DFT results

Q: What does r2SCAN+rVV10 on rescaled rev-vdW-DF2 geometries give for B diffusion into the Co/Si-terminated CoSi2(110) surface (1.2 B atoms/nm², from the lowest-energy site within 2.15 Å below the surface to the lowest-energy site at a depth of 2.15–4.3 Å) (remark: not checked against measurements; a host atom moved far off its site; a lower route may have been missed; the saddle leads to a state with a displaced host atom)?
A: The overall barrier (without zero-point energy) is 1.75 eV.

Q: What does LAK on r2SCAN geometries give for an In atom (bonded to 6 O; 3.89 Å from the defect) at interstitial H (charge -1; as H on metal; nearest metals In at 1.8 Å, In at 2.2 Å, In at 2.8 Å, In at 3.0 Å and In at 3.3 Å) in In-Zn-O in the amorphous phase (In:Zn at. ratio 5:1) (remark: such values missed their lab check, which had only other elements; a learned potential made the glass; the structure isn't a minimum in HSE06; usually not the lowest form at this charge; the sign means little, as η is near 1)?
A: The quadrupole coupling C_Q of ¹¹⁵In is -214 MHz.

Q: What does ωB97X-D3(BJ) give for the gas-phase insertion pathway from SiCl(CH3)3 + SiF2 to CH3SiCl(CH3)SiF2CH3?
A: The Si-C distance (reacting bond in the first reactant) is 1.86 Å, the Si-C Mayer bond order (reacting bond in the first reactant) is 1.15 and the Hirshfeld charge on the Si in the first reactant is 0.39 e.

Task: estimate the r2SCAN with a full core hole result for an O atom (neighbours Zn at 1.93 Å (which has 4 O), Zn at 1.96 Å (4 O), Zn at 2.00 Å (4 O), In at 2.29 Å (5 O); 2.48 Å from the defect) at an O vacancy (charge +2; the missing O was bonded to 1 In, 1 Ga and 2 Zn; nearest metals Zn at 2.1 Å, Zn at 2.1 Å, In at 2.4 Å, Ga at 2.6 Å and In at 3.0 Å) in amorphous phase of In-Ga-Zn-O with 2:1:3 cation stoichiometry (convolved with a 1 eV broadening function, energies calibrated on the observed peak of ZnO) (remark: not checked against measurements; a learned potential made the glass).
Answer: peak cross-section of the O K-edge absorption (1st of 2 peaks) 1.14 Mb and peak cross-section of the O K-edge absorption (2nd of 2 peaks) 0.56 Mb

Q: What does r2SCAN ΔSCF on HSE06 geometries give for an O atom (bonded to 3 Si at 1.81 to 1.84 Å; 0.4 Å from the defect's centre; 2.6 Å into the 4H-SiC from the interface) at a C vacancy (charge 0; 2.2 Å into the 4H-SiC from the interface) in a stack of SiO2 on 4H-SiC(11-20) (remark: atoms' shifts narrowly missed their lab check; one small model of the interface; atoms move off their sites)?
A: The core-level O 1s binding-energy shift (relative to the same atom without the defect) is 1.41 eV.

Q: What does PBEsol ΔSCF on r2SCAN+rVV10 geometries give for an O atom (in Cl3HMoO2; bonded to O and Mo) of the adsorbed product of the step O-MoCl4* + H2O2 → O-MoCl3(OOH)* + HCl (earlier: MoCl5 binds at O-H and loses Cl as HCl) on α-cristobalite SiO2(101) slab with single (Q3) silanols at a coverage of 4.9 nm⁻² (surface coverage 0.61 nm⁻²) (remark: not checked against measurements; the product may have lower forms; less sure, as electrons probably drifted into a level that the hole pulls down)?
A: The core-level O 1s binding-energy shift (relative to O bonded to H and O in gaseous H2O2) is -1.72 eV.

Task: estimate the harmonic transition-state theory on RPBE//rev-vdW-DF2 result for the reaction Pt(CH2CHCH2)2* → Pt(CH2CHCH2)(CH2CHCH)* + H* on Si-terminated PtSi(011) (axes b < a < c) precovered with 17.7 Pt per nm² (1.58 nm² cell) (remark: the surface itself rearranges; DFT didn't follow the whole path; may be too fast, as any rise to the separated fragments isn't counted).
Answer: log10 of the forward rate constant in s⁻¹ (200 °C) -1.2, log10 of the forward rate constant in s⁻¹ (300 °C) 1.2 and log10 of the forward rate constant in s⁻¹ (400 °C) 2.9

Q: What does r2SCAN + Landauer transport give for Mg substituting for Al at the Σ3 (111)[1-10] symmetric tilt grain boundary in CsCl-type RuAl (6.49 solute atoms per nm²) (remark: this method missed its lab check on pure metals' clean boundaries; may not be converged)?
A: The specific resistance added to the clean boundary's is -0.4 fΩ m², the specific resistance is 1.10 fΩ m², the mean electron reflection probability is 60.4 % and the Landauer conductance per area is 0.5489 ×10¹⁵ S/m².